Simulation summary

formula  space group  method  magnetic moment [Bohr magnetons per atom]
Co5Cu intermetallic  Amm2  r2SCAN  1.49
Zn5SeS4  I-4  r²SCAN+rVV10  0.00